DFT results

crystal	case	method	remark	molecular adsorption energy (negative if bound) [eV]
amorphous SiO2 with 4.1 OH per nm²	tricarbonyl(trimethylenemethane)ruthenium adsorbed on a full inhibitor layer of CF3COOH (bound by CF3COOH + OH* → C2O2F3* + H2O; 3.4 per nm²), less one molecule per cell,, 1.45 nm² cell	rev-vdW-DF2//r²SCAN+rVV10	not checked against measurements; one patch of a glass that a learned potential made; the slab has a lower form	-0.53
amorphous Si3N4 with 4.3 NH2 and 4.3 NH per nm², carrying the product of RuO4 → RuO4* (with new covalent bonds)	H2 adsorbed, 1.16 nm² cell	r²SCAN+rVV10	not checked against measurements; one patch of a glass that a learned potential made; the precursor's own reaction is doubtful; the slab has a lower form	-0.09
amorphous Al2O3 with 7.2 OH/nm²	(diethylamino)trimethylsilane adsorbed, 1.11 nm² surface unit cell	optB88-vdW//r²SCAN+rVV10	not checked against measurements; one patch of a glass that a learned potential made; the slab has a lower form	-1.27
bare Cu(111)	SiH2I2 adsorbed, 0.88 nm² cell	RPBE//r²SCAN+rVV10	not checked against measurements; the adsorbed molecule has a nearly broken bond	-0.59
clean Ru(0001) surface	RuO4 adsorbed on a full inhibitor layer of 1,3-dimethylimidazol-2-ylidene (bound by IMe → C5H7N2* + ½ H2; 3.8 per nm²), less one molecule per cell,, 1.57 nm² surface unit cell	rev-vdW-DF2//r²SCAN+rVV10	not checked against measurements	-4.18
clean W(110) surface	3-hexyne adsorbed, 1.13 nm² surface unit cell	optB88-vdW//r²SCAN+rVV10	not checked against measurements	-4.30
amorphous HfO2 with 6.7 OH per nm²	tetrakis(dimethylamido)hafnium adsorbed on a full inhibitor layer of ethanethiol (bound by EtSH + OH* → C2H5S* + H2O; 3.3 per nm²), 1.19 nm² cell	HSE06-D3(BJ)//r²SCAN+rVV10	not checked against measurements; one patch of a glass that a learned potential made	-0.93
clean Mo(110) surface	Mo(CO)6 adsorbed on a full inhibitor layer of trimethoxy(propyl)silane (bound by Si(nPr)(OMe)3 → SiC5H13O2* + CH2O* + ½ H2; 2.0 per nm²), less one molecule per cell,, 1.54 nm² surface unit cell	optB88-vdW//r²SCAN+rVV10	not checked against measurements; the adsorbed molecule has taken so much charge that it has all but reacted; the inhibitors move aside, over an unknown barrier	-4.80
pristine TiN(100)	TiCl4 adsorbed on a full inhibitor layer of bis(dimethylamino)dimethylsilane (bound by SiMe2(NMe2)2 → SiC4H12N* + C2H6N*; 1.1 per nm²), less one molecule per cell,, 1.78 nm² surface unit cell	rev-vdW-DF2//r²SCAN+rVV10	not checked against measurements; its electronic state is in doubt	-3.97